Simulation summary

Calculations on the first transition state in the aqueous oxidation of the Zn-Se bond of Zn(OH)(H2O)2-SeH (a cluster model of ZnSe) by Br2 (3 further explicit waters, etchant at 1 mol/L, multistep oxidation; at this point: Se-Br forms) with B3LYP-D4/C-PCM yield a length of the Zn–Se bond to the leaving group of 2.411 angstrom and an absolute value of the imaginary frequency of 71 cm⁻¹.